formula	symmetry	system	functional	remark	result
thallium aluminum fluoride (TlAlF4)	C2/c	-	DFT-r2SCAN	-	net magnetic moment μ 0.00 Bohr magnetons per atom
scandium gallium oxide (Sc3GaO6)	R-3	-	DFT-r2SCAN	-	mass per unit volume 4.39 g/cm3; energy above the convex hull of competing phases 11 meV atom⁻¹; cohesive energy per atom 6.60 eV per atom
ZnAlPS	R3m	-	strained cells' stresses (r2SCAN+rVV10)	-	longitudinal modulus used as AMSET input 143 GPa
Lu-Cu-In compound LuCu4In	P6_3mc	-	DFT-r2SCAN	-	volume 15.0 Å^3/atom
PtAs	P21/c	-	r2SCAN with spin-orbit coupling	-	signed inversion gap at the r2SCAN level (positive if normal, negative if inverted) 0.32 eV
magnesium indium sulfide (Mg2In2S5)	P-3m1	-	r2SCAN+rVV10	-	mass per unit volume 3.64 g/cm3; energy above the convex hull of competing phases 41 meV atom⁻¹; cohesive energy per atom 3.86 eV per atom
CuSnF6	P-1	-	r2SCAN+U	-	shear modulus 23 GPa; Young modulus 54 GPa
Zr-Bi compound ZrBi	Cmcm	-	DFT-r2SCAN	-	ρph(300 K) along the best-conducting direction (r2SCAN) 85.56 μΩ·cm; resistivity ratio of the least conductive to the most conductive direction at the r2SCAN level 1.64; phonon-limited resistivity at 77 K from the Ziman formula (r2SCAN) 21.34 μΩ·cm; temperature coefficient of the phonon-limited resistivity at room temperature in r2SCAN 0.351 % per K; Drude relaxation time at room temperature (r2SCAN) 9.4 fs; r2SCAN plasma frequency 2.13 eV
NdFe4Co	P-6m2	(11-21) surface	DFT-r2SCAN	-	work function 3.65 eV
strontium iridium gallium silicide (SrIr2GaSi)	P4/nmm	(100) facet	DFT-r2SCAN	-	E_surf 1.37 J/m²
Zr5AgSb3	P63/mcm	-	DFT-r2SCAN	-	calculated E_gap 0.00 eV
Rb3InSb2	Ibam	-	DFT-r2SCAN	-	E_f -0.57 eV per atom
chalcopyrite AgGaTe2	-	-	HSE06+D3	-	net magnetic moment μ 0.00 Bohr magnetons per atom
Co3Ge2	Pmma	-	r2SCAN+DMFT at 600 K with a fixed double counting	with mostly assumed scattering	paramagnetic DMFT electronic thermal conductivity at 600 K 21.2 W/m-K
barium niobium oxide (BaNb2O6)	Pbam	-	DFT-r2SCAN	-	r2SCAN electronic dielectric constant 4.86
indium oxide (In2O3)	Pnma	-	r2SCAN+rVV10	-	net magnetic moment μ 0.00 Bohr magnetons per atom
Cu2MnGeS4	Pmn21	-	DFT-r2SCAN	-	volume 19.0 Å^3/atom
LiTlTe	P4/nmm	(103) surface	r2SCAN+rVV10	-	E_surf 0.34 J/m²
NaTc3As2	C2/m	-	DFT-r2SCAN	-	rms Fermi velocity 4.02 10⁵ m/s; plasma energy along the a direction 3.26 eV; ωp (E ∥ b) 4.37 eV; ωp (E ∥ c) 1.68 eV
lead platinum selenide (PbPtSe)	P2_13	-	vdW-DF3-opt2	-	E_f -0.35 eV per atom
GaSiO3	P1	gap: HSE06, wavelength: 248, thickness: 500	DFT-r2SCAN	-	calculated Kane energy at the minimum direct band gap 3.47 eV
HfCoGe	Pnma	-	Meep, on r2SCAN	-	wire grid polarizer contrast ratio at 365 nm 30.6 dB; WGP transmittance at 365 nm 65 %
magnesium tantalum nitride (Mg2TaN3)	Cmc2_1	-	PBE0	-	volume 13.2 Å^3/atom
strontium telluride (Sr4Te3)	Pm-3m	-	rev-vdW-DF2	-	E_f -1.44 eV per atom